First-principles data

With r²SCAN, we obtain for Al20Sr5BaSi4 in P4/mmm, tetragonal a total magnetic moment per atom of 0.00 Bohr magnetons per atom.

With r²SCAN, we obtain for InTa3C2 in P6_3/mmc, hexagonal a total magnetic moment per atom of 0.00 Bohr magnetons per atom.

With r²SCAN, we obtain for V2Al6ScBe2CsO18 in R-3m, rhombohedral a total magnetic moment per atom of 0.00 Bohr magnetons per atom.

With r²SCAN+rVV10, we obtain for Al2NaRbSe4 in C2, monoclinic a total magnetic moment per atom of 0.00 Bohr magnetons per atom.